bare copper(111) versus amorphous SiO2, OH coverage 4.1 nm⁻², initial uptake of MoCl5 after the inhibitor butanethiol (100 Pa; a layer with a one-molecule gap in each cell wherever it stays), gas-phase precursor at a pressure of 10 Pa by transition-state theory on r²SCAN+rVV10 (no better than guessing on published processes) (remark: this method missed its lab check on sticking probabilities; first steps on ideal surfaces, not a film's selectivity; one patch of a glass that a learned potential made; the slab has a lower form; this approach missed its lab check on selectivity) → log10 of the uptake selectivity for Cu(111) over SiO2 (ratio of rates) at 250 °C 1.0